DFT results

Q: What does LDA + Landauer transport give for the (21-34) twin interface in hcp Ti (remark: the same calculation in r2SCAN missed its lab check; its magnetic state is unsure)?
A: The spin-up RA product is 3.93 fΩ m² and the AR_↓ is 3.93 fΩ m².

Q: What does r2SCAN + Landauer transport give for Mn substituting for Al at the Σ3 (111)[1-10] symmetric tilt grain boundary in CsCl-type RuAl (solute coverage of 3.24 nm⁻²) (remark: this method missed its lab check on pure metals' clean boundaries; the solute hardly binds there; the solute's site lies off the boundary plane; what a magnetic solute adds depends strongly on the functional; may not be converged)?
A: The spin-up RA product is 4.02 fΩ m² and the AR_↓ is 2.94 fΩ m².

Task: estimate the LDA + Landauer transport result for Mn at the Σ9 (221)[1-10] symmetric tilt grain boundary in fcc Cu (substituting for Cu, 1.3 solute atoms per nm²) (remark: the same calculation in r2SCAN missed its lab check on pure metals' clean boundaries; the functionals differ widely on the added resistance; what a magnetic solute adds depends strongly on the functional; may not be converged).
Answer: spin-up RA product 0.496 fΩ m² and AR_↓ 0.641 fΩ m²

Task: estimate the r2SCAN + Landauer transport result for Mn solute at the (10-11)[1-210] STGB in hcp Ru (substitutional solute on the Ru site, 7.6 atoms nm⁻²) (remark: this method missed its lab check on pure metals' clean boundaries; the functionals differ widely on the added resistance; what a magnetic solute adds depends strongly on the functional; the functionals differ on the solute's moment; may not be converged).
Answer: spin-up RA product 0.772 fΩ m² and AR_↓ 1.23 fΩ m²

Task: estimate the PBEsol + Landauer transport result for the Σ13 (510)[001] symmetric tilt grain boundary in fluorite CoSi2 (remark: the same calculation in r2SCAN missed its lab check on pure metals' clean boundaries; its magnetic state is unsure).
Answer: spin-up RA product 2.94 fΩ m² and AR_↓ 2.94 fΩ m²

Task: estimate the PBEsol + Landauer transport result for Mn substituting for Mo at the (112)[1-10] symmetric tilt grain boundary in C11b MoSi2 (2.44 solute atoms per nm²) (remark: the same calculation in r2SCAN missed its lab check on pure metals' clean boundaries; what a magnetic solute adds depends strongly on the functional; the functionals differ on the solute's moment; may not be converged; sensitive to the cell, as the crystal has few channels).
Answer: spin-up RA product 68.0 fΩ m² and AR_↓ 30.1 fΩ m²

Task: estimate the PBEsol + Landauer transport result for the CsCl-type RuAl(110) / one sheet of h-BN / CsCl-type RuAl(110) junction (listed from the bottom up, matched at 5:12:5 surface cells, strained by up to 1.4%, each crystal's close-packed rows turned from the last one's by 5° then 5°, taking the sheet's zigzag rows) (remark: the same calculation in r2SCAN missed its lab check on sharp joins of pure metals; an idealized interface; a layer is distorted or partly rebuilt; its magnetic state is unsure).
Answer: spin-up RA product 10.2 fΩ m² and AR_↓ 10.2 fΩ m²

Task: estimate the PBEsol + Landauer transport result for the Mn-doped Σ5 (310)[001] symmetric tilt grain boundary in bcc Mo (substitutional solute on the Mo site, 1.27 atoms nm⁻²) (remark: the same calculation in r2SCAN missed its lab check on pure metals' clean boundaries; the functionals differ widely on the added resistance; what a magnetic solute adds depends strongly on the functional; the functionals differ on the solute's moment; may not be converged).
Answer: spin-up RA product 1.45 fΩ m² and AR_↓ 1.29 fΩ m²